Computed values

Calculations on Au substituting for Sn in 1T-SnSe2 [P-3m1] (1 in 9) with r²SCAN+rVV10 (remark: doubtful: the cells may differ in a second way, such as a distortion that only some of them made, so their differences needn't come from the stated change) yield a unit-cell edge length c of 5.923 Å and a volume change per atom of -2.793 %.

With LDA, we obtain for a freestanding sheet of Ge3Te4 [R-3m] (N = 2 layers) (remark: doubtful) a density of states N(E) averaged over approximately E_F ± 0.2 eV of 0.619 states/eV per atom.

With HSE06, we obtain for the (100) facet of Mn2Fe5Co [I4mm] (film thickness 5.9 Å) (remark: doubtful: it includes the strain energy of another functional's geometry) a surface energy of 1.8 J/m^2.

Calculations on the (010) facet of RhCu5Al6 [Cmmm] (film thickness 12.6 Å) with HISS yield a work function Φ of 4.8 eV.

Calculations on the (110) facet of SrMg2Y [P4/mmm] (film thickness 5.6 Å) with TASK yield a computed bandgap of 0.0 eV.

Calculations on Ni substituting for Pd (13-fold site) in Pd6CuSn2 [P42/mnm] (1 in 24) with r2SCAN yield a ΔE_sub of 0.8 eV.

With r²SCAN+SOC, we obtain for the (001) facet of MgZr [P4/nmm] (film thickness 9.5 Å) a density of states N(E) averaged over approximately E_F ± 0.2 eV of 1.203 states/eV per atom.

Calculations on the (100) facet of WCo3 [Pmmn] (film thickness 6.1 Å) with r2SCAN yield a mean distance to the closest neighbouring atom of 2.464 Å, a z_max − z_min of the slab's atomic positions of 4.074 Å and a minimum distance between any two atoms of 2.435 Å.